CdAlGeAs<sub>3</sub> in Pc, No. 7 by r2SCAN+rVV10 → V/N 24 Å3/atom